{"formula": "monoclinic Tl2TaBr2Cl4", "sg": "C2/m", "xc": "hybrid DFT (HSE06)", "calculated band gap [eV]": 1.18}
{"formula": "tetragonal YMn2Pd9", "sg": "P4/mmm", "xc": "DFT (r2SCAN)", "states at the Fermi level [per eV per atom]": 0.67}